Calculated properties

Task: estimate the GGA-PBEsol result for the (100) facet of sodium scandium zinc nitride NaScZn4N4 (space group P2/m) (film 17.3 angstroms in thickness).
Answer: average nearest-neighbor distance ⟨d_NN⟩ 2.052 Å, distance between the top and bottom atomic planes of the slab 15.69 Å and minimum atomic pair distance r_min 1.934 Å

Task: estimate the r²SCAN result for the (110) surface of chalcopyrite ZnSnAs2 (space group I-42d) (6.2 Å film).
Answer: average nearest-neighbor distance ⟨d_NN⟩ 2.488 Å, distance between the top and bottom atomic planes of the slab 4.636 Å and minimum atomic pair distance r_min 2.427 Å

Task: estimate the rev-vdW-DF2 result for a sheet of orthorhombic GeS (space group Pnma) (2 layers).
Answer: average nearest-neighbor distance ⟨d_NN⟩ 2.437 Å, z_max − z_min of the atomic positions 7.880 Å and mean layer spacing 5.252 Å

Task: estimate the GGA-PBEsol result for a (0001)-oriented hcp nickel surface (space group P6_3/mmc) (film 8.0 angstroms in thickness).
Answer: average nearest-neighbor distance ⟨d_NN⟩ 2.433 Å, distance between the top and bottom atomic planes of the slab 5.974 Å and minimum atomic pair distance r_min 2.433 Å

Task: estimate the GGA-PBEsol result for the (110) surface of GaVS4 (space group Cmcm) (16.9 Å film).
Answer: average nearest-neighbor distance ⟨d_NN⟩ 2.158 Å, distance between the top and bottom atomic planes of the slab 15.57 Å and minimum atomic pair distance r_min 2.041 Å

Q: What does GGA-PBEsol give for the (111) surface of Cu2O (space group Pn-3m) (7.3 Å film)?
A: The average nearest-neighbor distance ⟨d_NN⟩ is 1.830 Å, the distance between the top and bottom atomic planes of the slab is 6.185 Å and the minimum atomic pair distance r_min is 1.813 Å.

Q: What does GGA-PBEsol give for a (010) film of PdNiSi2 (about 12 Å thick (on the ordered crystal's own axes), with Pt for the outermost Pd)?
A: The average nearest-neighbor distance ⟨d_NN⟩ is 2.319 Å, the z_max − z_min of the atomic positions is 10.45 Å and the nearest-neighbour separation between a substitutional atom and the host film is 2.345 Å.

Task: estimate the GGA-PBE result for the (0001) surface of corundum-type In2O3 (space group R-3c) (12.3 Å film).
Answer: average nearest-neighbor distance ⟨d_NN⟩ 2.111 Å, distance between the top and bottom atomic planes of the slab 10.13 Å and minimum atomic pair distance r_min 2.009 Å

Q: What does GGA-PBEsol give for a (110)-oriented intermetallic W3Mo2 surface (space group C2/m) (film 8.4 angstroms in thickness)?
A: The average nearest-neighbor distance ⟨d_NN⟩ is 2.586 Å, the distance between the top and bottom atomic planes of the slab is 7.204 Å and the minimum atomic pair distance r_min is 2.517 Å.

Task: estimate the GGA-PBEsol result for the (010) facet of hafnium titanium silicide HfTiSi2 (space group Pmc2_1) (film 10.2 angstroms in thickness).
Answer: average nearest-neighbor distance ⟨d_NN⟩ 2.496 Å, distance between the top and bottom atomic planes of the slab 9.258 Å and minimum atomic pair distance r_min 2.372 Å

Task: estimate the GGA-PBEsol result for the (100) facet of indium aluminum arsenide In2Al3As5 (space group Imm2) (film 8.3 angstroms in thickness).
Answer: average nearest-neighbor distance ⟨d_NN⟩ 2.480 Å, distance between the top and bottom atomic planes of the slab 6.934 Å and minimum atomic pair distance r_min 2.431 Å

Q: What does GGA-PBEsol give for the (110) facet of titanium vanadium silicide TiVSi4 (space group F222) (film 8.1 angstroms in thickness)?
A: The average nearest-neighbor distance ⟨d_NN⟩ is 2.454 Å, the distance between the top and bottom atomic planes of the slab is 7.033 Å and the minimum atomic pair distance r_min is 2.399 Å.